DFT results

reaction Ru(acac)3* → Ru(CH3C(O)CC(CH3)O)(acac)2* + H* on Al-terminated RuAl(100) precovered with 14.9 Al per nm², 1.61 nm² cell, acac: acetylacetonate by rev-vdW-DF2 (remark: the barrier may be far too high, as the path may not begin at the reactant's lowest pose; the layer is metastable; the barrier may be too low, as DFT didn't follow the whole path) -> d_TS(C-H), breaking bond 1.58 angstrom, imaginary frequency of the transition state (magnitude, rigid slab) 965 1/cm, net adsorbate charge at the transition state from Bader analysis -2.45 e, ZPE(TS) − ZPE(reactant state) -0.18 eV